DFT results

Task: estimate the vdW-DF result for a neutral Mn-on-Pt antisite in Nb2Mn3Pt in R-3m (24-atom cell).
Answer: density of states within about 0.4 eV of the Fermi level 1.185 states/eV per atom, spin polarisation near the Fermi level -1.00 % and largest spin moment on one atom 1.312 μB

Q: What does BEEF-vdW give for MgLa2YO (magnesium lanthanum yttrium oxide) in P4/mmm, #123?
A: The density of states within about 0.4 eV of the Fermi level is 0.912 states/eV per atom.

Q: What does HSE06 hybrid DFT give for TiSnPt2Se8 (titanium tin platinum selenide) in P-1, #2?
A: The density of states within about 0.4 eV of the Fermi level is 0.147 states/eV per atom.

Task: estimate the DFT (PBEsol) result for Sn substituting for In (site 1 of 3) in AuInBi in P3m1 (1 in 12).
Answer: density of states within about 0.4 eV of the Fermi level 0.388 states/eV per atom

Q: What does r2SCAN meta-GGA give for Sb_Bi in YZrBi intermetallic in I4/mmm, #139 (1 in 10)?
A: The density of states within about 0.4 eV of the Fermi level is 0.923 states/eV per atom.

Q: What does r2SCAN+D3(BJ) give for PtTa2S6 in C2/m?
A: The density of states within about 0.4 eV of the Fermi level is 0.099 states/eV per atom.

Q: What does HSE06 hybrid DFT give for Bi_Si in CLaSi2W2 in P4/mmm, #123 (1 in 8)?
A: The density of states within about 0.4 eV of the Fermi level is 0.319 states/eV per atom.

Task: estimate the r2SCAN meta-GGA result for Pt_Ru in YRuIn3 intermetallic in Pm-3m, #221 (1 in 6).
Answer: density of states within about 0.4 eV of the Fermi level 0.410 states/eV per atom

Q: What does r2SCAN+D3(BJ) give for neutral Va_Pd in Ca2Pt3PdAl4 intermetallic in P-4m2, #115 (40-atom cell)?
A: The density of states within about 0.4 eV of the Fermi level is 0.421 states/eV per atom.

Q: What does r2SCAN meta-GGA give for O_F in SrCaF2 (strontium calcium fluoride) in R-3m, #166 (25% O) (remark: doubtful: the average over energy may be far from the value at the Fermi level itself, and can even change the other way)?
A: The density of states within about 0.4 eV of the Fermi level is 0.248 states/eV per atom.

Q: What does rVV10 give for Cu substituting for Au in Ca2Pd3AuSi4 in P-4m2 (1 in 4)?
A: The density of states within about 0.4 eV of the Fermi level is 0.480 states/eV per atom.

Task: estimate the DFT (PBEsol) result for FeRh2Pt9 intermetallic in P4/mmm, #123.
Answer: density of states within about 0.4 eV of the Fermi level 1.327 states/eV per atom, spin polarisation near the Fermi level -4.66 % and largest spin moment on one atom 3.258 μB

Task: estimate the DFT (PBEsol) result for Tl_Pb (7-fold site) in CsK3Mg2Pb2 intermetallic in Pm, #6 (25% Tl).
Answer: density of states within about 0.4 eV of the Fermi level 0.530 states/eV per atom

Task: estimate the DFT (PBEsol) result for neutral Va_Mg in MgLaAu4Zn2 intermetallic in R-3m, #166 (32-atom cell).
Answer: density of states within about 0.4 eV of the Fermi level 0.430 states/eV per atom

Task: estimate the HSE03 result for neutral Ta_Ni in TaRhNi4 intermetallic in F-43m, #216 (24-atom cell).
Answer: density of states within about 0.4 eV of the Fermi level 0.563 states/eV per atom

Task: estimate the r2SCAN meta-GGA result for neutral Va_In (9-fold site) in Au5In3 intermetallic in Cmcm, #63 (32-atom cell).
Answer: density of states within about 0.4 eV of the Fermi level 0.326 states/eV per atom

Q: What does v2-sregTM give for Au substituting for Ni in NbNi2 in Fd-3m (1 in 16)?
A: The density of states within about 0.4 eV of the Fermi level is 1.204 states/eV per atom, the spin polarisation near the Fermi level is 2.86 %, the net spin moment of the cell is 9.49 μB and the largest spin moment on one atom is 0.522 μB.

Q: What does HSEsol give for Co_Ni (9-fold site) in Yb2Ni12As7 (ytterbium nickel arsenide) in P-6, #174 (8.33% Co)?
A: The density of states within about 0.4 eV of the Fermi level is 0.402 states/eV per atom.

Q: What does DFT (PBEsol) give for Ni2AuIn in P4/mmm (remark: doubtful: the average over energy may be far from the value at the Fermi level itself, and can even change the other way)?
A: The density of states within about 0.4 eV of the Fermi level is 0.577 states/eV per atom.

Q: What does DFT-LDA give for Nb2VMo5 intermetallic in I4/mmm, #139?
A: The density of states within about 0.4 eV of the Fermi level is 0.622 states/eV per atom.

Q: What does DFT (PBEsol) give for MgHg2MnTe4 (magnesium mercury manganese telluride) in P-4m2, #115?
A: The density of states within about 0.4 eV of the Fermi level is 0.083 states/eV per atom, the spin polarisation near the Fermi level is 33.60 % and the largest spin moment on one atom is 4.309 μB.

Q: What does DFT-LDA give for neutral Ge_Si (next to 1 Ge and 3 Sn) in GeSiSn2 in Pm, #6 (24-atom cell)?
A: The density of states within about 0.4 eV of the Fermi level is 0.085 states/eV per atom.

Task: estimate the r2SCAN+SOC result for W substituting for Sc in ScRhAu2 in P4/mmm (1 in 8).
Answer: density of states within about 0.4 eV of the Fermi level 0.404 states/eV per atom

Task: estimate the SCAN+rVV10 result for neutral Au_Mg in MgAuIn intermetallic in P-62m, #189 (27-atom cell).
Answer: density of states within about 0.4 eV of the Fermi level 0.297 states/eV per atom

Q: What does HSE12s give for neutral Va_Mo in Ti4MoRu3 intermetallic in P4/mmm, #123 (32-atom cell)?
A: The density of states within about 0.4 eV of the Fermi level is 0.398 states/eV per atom.

Task: estimate the HSE06 hybrid DFT result for Bi_Se (next to 1 Ag and 3 Cr) in Cr4AgZnSe8 (chromium silver zinc selenide) in I-4m2, #119 (1 in 16).
Answer: density of states within about 0.4 eV of the Fermi level 0.098 states/eV per atom, spin polarisation near the Fermi level 55.71 %, net spin moment of the cell 25 μB and largest spin moment on one atom 3.300 μB

Q: What does HSEsol give for neutral Te_Cu (site 2 of 3) in Cu6NbWTe8 (copper niobium tungsten telluride) in P-4m2, #115 (32-atom cell) (remark: doubtful: a missing or small moment may come from starting with too little spin, or none)?
A: The density of states within about 0.4 eV of the Fermi level is 0.230 states/eV per atom.

Task: estimate the HSE06+D3(BJ) result for a neutral S vacancy (site 2 of 4) in TaSn3S8 in P2/m (24-atom cell).
Answer: density of states within about 0.4 eV of the Fermi level 0.115 states/eV per atom

Q: What does HSE12 give for SbSc4Te3 in Cmmm, #65?
A: The density of states within about 0.4 eV of the Fermi level is 0.492 states/eV per atom.

Q: What does r2SCAN meta-GGA give for neutral Va_Zn in Zn2Ga3Al6 intermetallic in R-3m, #166 (44-atom cell)?
A: The density of states within about 0.4 eV of the Fermi level is 0.327 states/eV per atom.

Q: What does WC give for NbTaW7 intermetallic in Fmm2, #42?
A: The density of states within about 0.4 eV of the Fermi level is 0.413 states/eV per atom.

Q: What does r2SCAN+SOC give for ZrAg5 intermetallic in C2/m, #12?
A: The density of states within about 0.4 eV of the Fermi level is 0.429 states/eV per atom.